First-principles data

the second transition state in the aqueous cleavage of the Ge-S bond of Ge(OH)3-SGeH3 (a cluster model of sulfur-passivated germanium) by HF (3 further explicit waters, etchant at 1 mol/L, associative path; at this point: Ge-S breaks and 2 H transfers) was studied in ωB97M-V/SMD//B3LYP-D4, where its Wiberg index of the scissile Ge–S bond to the leaving group equals 0.51, its IAO net charge q(Ge) of the central atom equals 1.64 e and its intrinsic atomic orbital (IAO) charge of the departing sulfur equals -0.38 e.